First-principles data

r²SCAN ΔSCF gives a Zn atom (with a share of the trapped electrons; neighbours O at 1.91, 2.00 and 2.36 Å; nearest metal Zn at 2.50 Å; 1.67 Å from the defect) at an O vacancy holding one H (charge -1; as H on metal; the missing O was bonded to 1 In, 1 Ga and 2 Zn; nearest metals Zn at 1.7 Å, Zn at 1.8 Å, Ga at 1.8 Å, In at 2.6 Å and Zn at 3.3 Å) in amorphous InGaZnO4 (cooled at 270 K/ps) (remark: not checked against measurements; a learned potential made the glass; it may ionize in a larger cell; metals trap two of the electrons, and in HSE06 such forms are almost never as stable as charge +1; without the cell's charged background, about 0.2 eV higher per unit of positive charge) a core-level Zn 2p binding-energy shift (relative to its element's mean in the defect-free film) of -0.31 eV.
LAK ΔSCF on r²SCAN geometries predicts that a Zn atom (neighbours O at 1.91, 1.93, 1.98 and 2.03 Å; nearest metal In at 3.05 Å; 2.22 Å from the defect) at interstitial H (charge +1; as a hydroxyl; nearest metals Zn at 2.2 Å, In at 2.6 Å, In at 2.7 Å, In at 2.8 Å and In at 2.9 Å) in amorphous phase of In-Ga-Zn-O with 10:1:1 cation stoichiometry (remark: not checked against measurements; a learned potential made the glass; without the cell's charged background, about 0.2 eV higher per unit of positive charge) has a core-level Zn 2p binding-energy shift (relative to its element's mean in the defect-free film) of 0.14 eV.